DFT results

According to rSCAN, AgIn2 (Fm-3m) has an energy of formation of -0.06 eV per atom.
At the r2SCAN level, CdMg2O3 (No. 164) ((10-10) plane strained biaxially by -0.8%) shows a lattice constant c of 7.649 Å, a density of 5.545 g/cm³, a mean distance to the nearest neighbour of 2.142 Å, a shortest distance from Cd to its first shell of neighbours of 2.322 Å, a longest distance from Cd to its first shell of neighbours of 2.330 Å and a strain normal to the (10-10) plane of 0.538 %.
At the r2SCAN level, Ga4MgV2 (No. 139) shows a resistivity from phonons at 300 K (in the basal plane) of 31.64 μΩ cm, a resistivity from phonons at 300 K (along c) of 21.45 μΩ cm, an electron-phonon coupling constant λ of 0.345 and an electrons' mean free path at 300 K of 6.646 nm.
According to HISS, B2C2Ca (No. 58) has a calculated band gap of 1.24 eV.